Calculations on TeI (space group C2/m) with HSE06 yield a calculated direct gap E_g^dir of 0.91 eV. Experiment gives TeI (α, P-1) an optical gap of 1.0 eV (powder, diffuse reflectance).
With r²SCAN, we obtain for BaCaSn (space group Pnma) a total (electronic + ionic) dielectric constant of 26.
Calculations on MgIr4Al3 (space group P4/mmm) with phonons alone in r²SCAN, at 300 K yield a mean free path of conduction electrons at 300 K with the r2SCAN meta-GGA of 105.2 nm.
With PBE, we obtain for Cs2Au (space group Pnma) a net magnetization of 0.0 μ_B/atom.
Calculations on HfSnS3 (space group R-3) with r²SCAN+rVV10 yield an electron DOS mass of 2.28 m0, a smallest principal value of the conduction-band effective mass tensor of 0.45 m0, a maximum directional electron effective mass of 0.74 m0, an energy of the next band above the CBM at the same k-point, relative to the CBM of 0.54 eV, a hole density-of-states effective mass of 0.50 m0 and a minimum eigenvalue of the hole effective-mass tensor of 0.48 m0.
Calculations on AcBiTe (space group I4/mmm) with r²SCAN, for the best-conducting or the mean polarisation yield a lowest plasmon energy for the electric field along the most conductive direction or averaged over directions of 12.93 eV.
Calculations on Ba2AgPI2 (space group P6_3/mmc) with HSE06 yield a calculated direct gap E_g^dir of 1.78 eV.
With PBE, we obtain for BaPdH3 (space group Pm-3m) a volume per atom of 13 Å³ per atom.
Calculations on Tl3NbO4 (space group Imm2) with HSE06 yield a calculated direct gap E_g^dir of 3.82 eV and a calculated band-gap energy (incl. SOC) of 3.22 eV.
Calculations on LiPd (space group P-6m2) with phonons alone in PBEsol, at 300 K yield an electron λ_mfp(300 K) of 32.5 nm.
With r²SCAN, for the best-conducting or the mean polarisation, we obtain for Pd2GaSb (space group Pmn2_1) (wavelength: 633, thickness: 10) a lowest plasmon energy for the electric field along the most conductive direction or averaged over directions of 17.06 eV.
With r²SCAN+rVV10 with independent particles and HSE06's gap, where absorption reaches 1 per μm, we obtain for Zn2NCl (space group Pna2_1) an E(α = 1 μm⁻¹) of 3.58 eV.
With r²SCAN+rVV10, we obtain for Na3IrF6 (space group R-3) a total (electronic + ionic) dielectric constant of 5.
With r²SCAN, we obtain for Ta2O5 (space group I-4) a calculated E_g of 3.4 eV. Measurements on Ta2O5 (phase not stated) find a band gap of 4.0 eV (n-type).
With PBEsol, we obtain for NaThRuH6 (space group F-43m) a mass density of 6.73 g/cm3 and a density of states at the Fermi level of 0.24 per eV per atom.
Calculations on Ba3Au2 (space group P4/mbm) with r²SCAN yield a mass density of 7.22 g/cm3, an energy relative to the most stable decomposition products of 17 meV atom⁻¹, an atomisation energy per atom of 3.23 eV/atom and a density of states at the Fermi level of 0.51 per eV per atom.
Calculations on Zr2SiAsPo2 (space group P-4m2) with r²SCAN+rVV10 yield a net magnetization of 0.0 μ_B/atom.
With HSE06, we obtain for MgBAsO4 (space group Pnma) a calculated E_g of 5.2 eV.
Calculations on Na7S2Cl3 (space group P3m1) with HSE06 yield a calculated direct gap E_g^dir of 3.74 eV.
With strained cells' stresses (r²SCAN+rVV10), we obtain for Cs3Au3Sb2 (space group R-3m) (temperature: 600, carriers: holes, doping: 19) a P-wave modulus (AMSET input) of 31 GPa.
Calculations on MgTlAs (space group F-43m) with r²SCAN+rVV10 (remark: without LO-TO splitting) yield a highest Γ-point phonon frequency of 207 cm⁻¹.
With r²SCAN+rVV10, we obtain for Li3PH(BH4) (space group Cm) a calculated E_g of 2.2 eV.
With r²SCAN, of the electrons alone, at long wavelengths, we obtain for YBiSb2O8 (space group C2) a refractive index of 2.133 and an optical anisotropy Δn of 0.055.
With r²SCAN+rVV10, we obtain for K3AuS3 (space group P4_2/mnm) a calculated E_g of 1.6 eV.